Simulation summary

r2SCAN+rVV10 shifted to the HSE06 gap gives GePRb3Se7 in P-1 a n(0) of 2.25, an electronic dielectric constant of 5.08, a RI at 589 nm of 2.44, a birefringence Δn at long wavelengths of 0.233, a birefringence (λ = 589 nm) of 0.321 and a direct optical absorption onset E_onset at 1 μm⁻¹ of 2.61 eV.
r2SCAN+rVV10 shifted to the HSE06 gap predicts that Br6SSr4 in P42/nmc has a n(0) of 1.81, an electronic dielectric constant of 3.27, a RI at 589 nm of 1.84, a birefringence Δn at long wavelengths of 0.007, a birefringence (λ = 589 nm) of 0.008 and an Abbe number of 31.
r2SCAN shifted to the HSE06 gap+SOC gives C8H10Cl2O4Pb2 in P21/c a n(0) of 1.89, an electronic dielectric constant of 3.56, a RI at 589 nm of 1.93, a birefringence Δn at long wavelengths of 0.083, a birefringence (λ = 589 nm) of 0.091 and an Abbe number of 27.
r2SCAN+rVV10 shifted to the HSE06 gap gives C21H21ClSn in R3 a n(0) of 1.79, an electronic dielectric constant of 3.20, a RI at 589 nm of 1.84, a birefringence Δn at long wavelengths of 0.004, a birefringence (λ = 589 nm) of 0.008 and an Abbe number of 20.
r2SCAN shifted to the HSE06 gap predicts that Mg2ScO2(BO3) in Pbam has a n(0) of 1.75, an electronic dielectric constant of 3.06, a RI at 589 nm of 1.77, a birefringence Δn at long wavelengths of 0.041, a birefringence (λ = 589 nm) of 0.044 and an Abbe number of 57.
r2SCAN shifted to the HSE06 gap predicts that B2CuO6Pb2 in P21/c has a n(0) of 2.03, an electronic dielectric constant of 4.12, a RI at 589 nm of 2.08, a birefringence Δn at long wavelengths of 0.097, a birefringence (λ = 589 nm) of 0.105 and an Abbe number of 28.
r2SCAN+rVV10 shifted to the HSE06 gap gives AgNSr2 in R3m a n(0) of 3.86, an electronic dielectric constant of 14.9, a RI at 589 nm of 2.86, a birefringence Δn at long wavelengths of 0.869, a birefringence (λ = 589 nm) of 2.905 and a direct optical absorption onset E_onset at 1 μm⁻¹ of 0.98 eV.
r2SCAN+rVV10 shifted to the HSE06 gap predicts that Au2In2S3Se in C2 has a n(0) of 2.79, an electronic dielectric constant of 7.77, a RI at 589 nm of 3.26, a birefringence Δn at long wavelengths of 0.387, a birefringence (λ = 589 nm) of 0.622 and a direct optical absorption onset E_onset at 1 μm⁻¹ of 1.83 eV.
r2SCAN+U shifted to the HSE06 gap predicts that Na3O8V3 in C2/m has a n(0) of 1.97, an electronic dielectric constant of 3.86, a RI at 589 nm of 2.04, a birefringence Δn at long wavelengths of 0.020, a birefringence (λ = 589 nm) of 0.035 and an Abbe number of 18.
r2SCAN+rVV10 shifted to the HSE06 gap predicts that Br6CaCdCs2 in P-3m1 has a n(0) of 1.80, an electronic dielectric constant of 3.24, a RI at 589 nm of 1.84, a birefringence Δn at long wavelengths of 0.002, a birefringence (λ = 589 nm) of 0.000 and an Abbe number of 31.
r2SCAN+rVV10 shifted to the HSE06 gap gives ordered Cs0.5Rb1.5S in P-4m2 a n(0) of 1.80, an electronic dielectric constant of 3.26, a RI at 589 nm of 1.88, a birefringence Δn at long wavelengths of 0.001, a birefringence (λ = 589 nm) of 0.002 and an Abbe number of 13.
r2SCAN+rVV10 shifted to the HSE06 gap gives Br2Te2Zr in C2/m a n(0) of 2.93, an electronic dielectric constant of 8.61, a RI at 589 nm of 4.07, a birefringence Δn at long wavelengths of 0.668, a birefringence (λ = 589 nm) of 2.404 and a direct optical absorption onset E_onset at 1 μm⁻¹ of 1.47 eV.
r2SCAN+rVV10 shifted to the HSE06 gap predicts that C12H16Br2CuN4O2 in P-1 has a n(0) of 1.78, an electronic dielectric constant of 3.18, a RI at 589 nm of 1.84, a birefringence Δn at long wavelengths of 0.222, a birefringence (λ = 589 nm) of 0.232 and a direct optical absorption onset E_onset at 1 μm⁻¹ of 2.78 eV.
r2SCAN shifted to the HSE06 gap predicts that CoLiS2 in P-3m1 has a n(0) of 3.05, an electronic dielectric constant of 9.33, a RI at 589 nm of 3.61, a birefringence Δn at long wavelengths of 0.433, a birefringence (λ = 589 nm) of 0.572 and a direct optical absorption onset E_onset at 1 μm⁻¹ of 2.52 eV.
r2SCAN shifted to the HSE06 gap predicts that Rb2NaYbF6 in R-3 has a n(0) of 1.38, an electronic dielectric constant of 1.90, a RI at 589 nm of 1.38, a birefringence Δn at long wavelengths of 0.001, a birefringence (λ = 589 nm) of 0.001 and an Abbe number of 170.
r2SCAN shifted to the HSE06 gap+SOC predicts that At2Cd in R-3m has a n(0) of 2.58, an electronic dielectric constant of 6.68, a RI at 589 nm of 2.87, a birefringence Δn at long wavelengths of 0.070, a birefringence (λ = 589 nm) of 0.114 and a direct optical absorption onset E_onset at 1 μm⁻¹ of 1.59 eV.
r2SCAN+rVV10 shifted to the HSE06 gap gives ordered Mg0.2Cd0.8Se in I-4 a n(0) of 2.39, an electronic dielectric constant of 5.70, a RI at 589 nm of 2.67, a birefringence Δn at long wavelengths of 0.000, a birefringence (λ = 589 nm) of 0.003 and a direct optical absorption onset E_onset at 1 μm⁻¹ of 1.96 eV.
r2SCAN+rVV10 shifted to the HSE06 gap gives Eu3I8Sn in R-3m a n(0) of 2.04, an electronic dielectric constant of 4.17, a RI at 589 nm of 2.15, a birefringence Δn at long wavelengths of 0.079, a birefringence (λ = 589 nm) of 0.111 and a direct optical absorption onset E_onset at 1 μm⁻¹ of 2.75 eV.
r2SCAN+rVV10 shifted to the HSE06 gap predicts that C6H11Cl5OZr in P-1 has a n(0) of 1.73, an electronic dielectric constant of 2.98, a RI at 589 nm of 1.76, a birefringence Δn at long wavelengths of 0.078, a birefringence (λ = 589 nm) of 0.087 and an Abbe number of 30.
r2SCAN shifted to the HSE06 gap gives BiK2NaO4 in I-4 a n(0) of 1.77, an electronic dielectric constant of 3.15, a RI at 589 nm of 1.85, a birefringence Δn at long wavelengths of 0.035, a birefringence (λ = 589 nm) of 0.030 and an Abbe number of 12.
r2SCAN shifted to the HSE06 gap predicts that N2Na4O2W in P-1 has a n(0) of 1.85, an electronic dielectric constant of 3.44, a RI at 589 nm of 1.91, a birefringence Δn at long wavelengths of 0.203, a birefringence (λ = 589 nm) of 0.233 and an Abbe number of 22.
r2SCAN shifted to the HSE06 gap gives O6RbTaTe in Imma a n(0) of 1.88, an electronic dielectric constant of 3.55, a RI at 589 nm of 1.93, a birefringence Δn at long wavelengths of 0.087, a birefringence (λ = 589 nm) of 0.099 and an Abbe number of 31.
r2SCAN+U+rVV10 shifted to the HSE06 gap gives chalcophanite (ZnMn3O7·3H2O) a n(0) of 2.13, an electronic dielectric constant of 4.56, a RI at 589 nm of 2.22, a birefringence Δn at long wavelengths of 0.219, a birefringence (λ = 589 nm) of 0.256 and an Abbe number of 17.
r2SCAN shifted to the HSE06 gap predicts that AgGe2O7Zr in C2 has a n(0) of 2.06, an electronic dielectric constant of 4.24, a RI at 589 nm of 2.62, a birefringence Δn at long wavelengths of 0.251, a birefringence (λ = 589 nm) of 0.627 and a direct optical absorption onset E_onset at 1 μm⁻¹ of 2.21 eV.
r2SCAN shifted to the HSE06 gap gives ErLaS3 in Pnma a n(0) of 2.55, an electronic dielectric constant of 6.50, a RI at 589 nm of 2.74, a birefringence Δn at long wavelengths of 0.038, a birefringence (λ = 589 nm) of 0.052 and a direct optical absorption onset E_onset at 1 μm⁻¹ of 2.51 eV.
r2SCAN shifted to the HSE06 gap gives B6Ba2O12Pb in R-3c a n(0) of 1.72, an electronic dielectric constant of 2.94, a RI at 589 nm of 1.74, a birefringence Δn at long wavelengths of 0.076, a birefringence (λ = 589 nm) of 0.080 and an Abbe number of 46.
r2SCAN+U shifted to the HSE06 gap gives TiV3O8 in Cc a n(0) of 2.35, an electronic dielectric constant of 5.54, a RI at 589 nm of 2.61, a birefringence Δn at long wavelengths of 0.133, a birefringence (λ = 589 nm) of 0.163 and a direct optical absorption onset E_onset at 1 μm⁻¹ of 2.31 eV.
r2SCAN shifted to the HSE06 gap gives GdO6RuSr2 in C2/m a n(0) of 2.24, an electronic dielectric constant of 5.00, a RI at 589 nm of 2.38, a birefringence Δn at long wavelengths of 0.015, a birefringence (λ = 589 nm) of 0.024 and a direct optical absorption onset E_onset at 1 μm⁻¹ of 2.98 eV.
r2SCAN+rVV10 shifted to the HSE06 gap gives Ac2BiK3Se6 in C2/m a n(0) of 2.40, an electronic dielectric constant of 5.76, a RI at 589 nm of 2.59, a birefringence Δn at long wavelengths of 0.140, a birefringence (λ = 589 nm) of 0.190 and an Abbe number of 9.4.
r2SCAN+rVV10 shifted to the HSE06 gap predicts that Ag6BrCl5 in P3m1 has a n(0) of 1.96, an electronic dielectric constant of 3.86, a RI at 589 nm of 2.04, a birefringence Δn at long wavelengths of 0.038, a birefringence (λ = 589 nm) of 0.065 and a direct optical absorption onset E_onset at 1 μm⁻¹ of 2.54 eV.
r2SCAN shifted to the HSE06 gap predicts that GaLi2O4Tl in I-42m has a n(0) of 1.99, an electronic dielectric constant of 3.95, a RI at 589 nm of 2.11, a birefringence Δn at long wavelengths of 0.039, a birefringence (λ = 589 nm) of 0.025 and a direct optical absorption onset E_onset at 1 μm⁻¹ of 2.63 eV.
r2SCAN shifted to the HSE06 gap gives CdO2Rb2 in Pbcn a n(0) of 1.84, an electronic dielectric constant of 3.38, a RI at 589 nm of 1.92, a birefringence Δn at long wavelengths of 0.111, a birefringence (λ = 589 nm) of 0.120 and a direct optical absorption onset E_onset at 1 μm⁻¹ of 2.79 eV.